Simulation summary

According to r2SCAN+rVV10, the etch step Cl2(g) → Cl (held as an anion, near the surface but with no covalent bond to it) + Cl (on the site's neighbour Si), with the surface's Si-Si parted, and Si-H formed (the first reaction of Cl2 near the Si-Si chain bond of (*Si)(*SiH)2SiH) on H-covered Si(110) with one adatom bound to each topmost Si (simulation box with 1.25 nm² in-plane area) (remark: its k-points omit Γ, so the gap may be too wide) has a pre-reaction highest occupied energy level of the slab with respect to vacuum of -5.31 eV and a lowest unoccupied level of the slab relative to the vacuum level before reaction of -3.23 eV.

At the r2SCAN+rVV10 level, the reaction O-H* + B(OMe)3 → O-B(OMe)2* + MeOH (first ligand exchange) on (101)-oriented alpha-cristobalite SiO₂ with a silanol number of 4.9 OH/nm2 (all single silanols) (simulation box cross-sectional area: 1.63 nm2) shows a position of the slab's highest filled level on the vacuum scale following the reaction and release of any volatile product of -7.39 eV, an E_LUMO of the reacted slab vs. vacuum (any gas-phase product removed) of -1.27 eV and a μ_after − μ_before for the surface in this step (per cell, outward component, without any gaseous product) of 0.27 e Å.

At the r2SCAN+rVV10 level, the reaction O-H* + SiMe2(OMe)2 → O-SiMe2(OMe)* + MeOH (first ligand exchange) on hydroxylated α-Al₂O₃ (0001) with a bridging OH density of 15.3 nm⁻² (simulation box cross-sectional area: 1.37 nm2) shows a vacuum-aligned highest occupied eigenvalue of the initial slab of -5.57 eV, a slab LUMO energy relative to vacuum before the reaction step of -0.60 eV and a μz(TS) − μz(initial surface) per cell with z pointing out of the surface of -0.13 e Å.

At the r2SCAN+rVV10 level, the reaction O-H* + SiH3Cl → O-SiH3* + HCl (first ligand exchange) on (1̄11) surface of monoclinic HfO₂, hydroxylated with 2.3 terminal and 2.3 bridging OH per nm² (simulation box cross-sectional area: 1.31 nm2) (remark: other bonds change too) shows a position of the slab's highest filled level on the vacuum scale following the reaction and release of any volatile product of -6.84 eV, an E_LUMO of the reacted slab vs. vacuum (any gas-phase product removed) of -2.14 eV and a μ_after − μ_before for the surface in this step (per cell, outward component, without any gaseous product) of 0.10 e Å.

At the r2SCAN+rVV10 level, the reaction NH2* + H2O2 → OOH* + NH3 (surface group's replacement) on β-Si₃N₄(0001) surface with 6.0 NH₂/nm² and 6.0 NH/nm² (simulation box cross-sectional area: 1.50 nm2) shows a vacuum-aligned highest occupied eigenvalue of the initial slab of -4.24 eV, a slab LUMO energy relative to vacuum before the reaction step of -0.54 eV, a position of the slab's highest filled level on the vacuum scale following the reaction and release of any volatile product of -4.27 eV and an E_LUMO of the reacted slab vs. vacuum (any gas-phase product removed) of -0.95 eV.

At the r2SCAN+rVV10 level, the etch step (*Ge)SiI3 → *GeI + SiI2(g) (SiI2 leaving) on H-covered Ge(111) with one adatom bound to each topmost Ge (simulation box with 1.25 nm² in-plane area) (remark: its k-points omit Γ, so the gap may be too wide) shows a pre-reaction highest occupied energy level of the slab with respect to vacuum of -4.91 eV, a lowest unoccupied level of the slab relative to the vacuum level before reaction of -3.42 eV, a highest occupied eigenvalue of the reacted slab, referenced to the vacuum level, with no gas-phase products present of -4.95 eV and an E_LUMO − E_vac of the slab (after the step, any gaseous product desorbed) of -3.46 eV.